loss of one F atom from adsorbed PFO to the Rh(111) surface, leaving PO* and F*; harmonic transition-state theory on r2SCAN+rVV10//rev-vdW-DF2 (remark: the same calculation in rev-vdW-DF2 missed its lab check on barriers; the slab's lower magnetic state isn't used); log10 of the forward rate constant in s⁻¹ (200 °C) 3.2; log10 of the forward rate constant in s⁻¹ (300 °C) 5.0; log10 of the forward rate constant in s⁻¹ (400 °C) 6.2; log10 of the backward rate constant in s⁻¹ (300 °C, per site at unit coverages) 6.9
the reaction Ru(C6H6)(chd)* → Ru(cyclo[CH2CHCHCHCHCH])(C6H6)* + H* on Ru(0001) precovered with 7.5 H per nm², 1.59 nm² cell, chd: 1,3-cyclohexadiene; harmonic transition-state theory on r2SCAN+rVV10//rev-vdW-DF2 (remark: the same calculation in rev-vdW-DF2 missed its lab check on clean surfaces' barriers; may be too fast, as any rise to the separated fragments isn't counted); log10 of the forward rate constant in s⁻¹ (200 °C) -0.2; log10 of the forward rate constant in s⁻¹ (300 °C) 2.0; log10 of the forward rate constant in s⁻¹ (400 °C) 3.7
the reaction BHF* → BF* + H* on Ir(111); harmonic transition-state theory on RPBE//rev-vdW-DF2 (remark: the saddle is mainly another motion than the bond's breaking); log10 of the forward rate constant in s⁻¹ (200 °C) 11.5; log10 of the forward rate constant in s⁻¹ (300 °C) 11.6; log10 of the forward rate constant in s⁻¹ (400 °C) 11.7; log10 of the backward rate constant in s⁻¹ (300 °C, per site at unit coverages) 0.2
loss of one O atom from adsorbed MoO(C6H6) to the Mo(110) surface, leaving Mo(C6H6)* and O*; harmonic transition-state theory on rev-vdW-DF2 (remark: this method missed its lab check on barriers; the saddle has no imaginary mode on a rigid slab; the barrier may be too low, as DFT didn't follow the whole path); log10 of the forward rate constant in s⁻¹ (200 °C) 3.6; log10 of the forward rate constant in s⁻¹ (300 °C) 5.2; log10 of the forward rate constant in s⁻¹ (400 °C) 6.3; log10 of the backward rate constant in s⁻¹ (300 °C, per site at unit coverages) 3.7
bond cleavage in MoF5* yielding MoF4* and F* on the Mo/N-terminated (001) facet of β-phase Mo2N; harmonic transition-state theory on RPBE//rev-vdW-DF2 (remark: it probably has a faster way to split); log10 of the forward rate constant in s⁻¹ (200 °C) 4.5; log10 of the forward rate constant in s⁻¹ (300 °C) 6.1; log10 of the forward rate constant in s⁻¹ (400 °C) 7.2; log10 of the backward rate constant in s⁻¹ (300 °C, per site at unit coverages) 3.2; log10 of the reaction probability per collision from the gas (300 °C) 0.0
MoO2Cl2* dissociation into MoO2Cl* and Cl* on the Si-terminated (112) surface of tetragonal MoSi2 with 12.1 preadsorbed O atoms per nm², A = 1.24 nm²; harmonic transition-state theory on RPBE//rev-vdW-DF2 (remark: the surface itself rearranges; an adsorbed state may be short-lived; it may split as it lands; the layer has a lower arrangement that the search missed; the saddle has no imaginary mode on a rigid slab; the layer rearranges into a higher form than its reference, and a lower one may exist; may include a further rebuilding of the surface; DFT didn't follow the whole path); log10 of the forward rate constant in s⁻¹ (200 °C) -22.6; log10 of the forward rate constant in s⁻¹ (300 °C) -16.7; log10 of the forward rate constant in s⁻¹ (400 °C) -12.6
the reaction COOH* → CO* + OH* on Ni/Si-terminated NiSi(010) (axes b < a < c); harmonic transition-state theory on optB88-vdW//rev-vdW-DF2 (remark: the same calculation in rev-vdW-DF2 missed its lab check on barriers; the saddle is mainly another motion than the bond's breaking); log10 of the forward rate constant in s⁻¹ (200 °C) 7.4; log10 of the forward rate constant in s⁻¹ (300 °C) 8.5; log10 of the forward rate constant in s⁻¹ (400 °C) 9.3; log10 of the backward rate constant in s⁻¹ (300 °C, per site at unit coverages) -0.3
SiBrI(a) → SiBr(a) + I(a) on the Si-terminated (111) face of TiSi2, Strukturbericht C54; harmonic transition-state theory on rev-vdW-DF2 (remark: this method missed its lab check on barriers; no saddle, as the path falls straight to the products); log10 of the forward rate constant in s⁻¹ (200 °C) 9.6; log10 of the forward rate constant in s⁻¹ (300 °C) 10.2; log10 of the forward rate constant in s⁻¹ (400 °C) 10.6; log10 of the backward rate constant in s⁻¹ (300 °C, per site at unit coverages) 8.9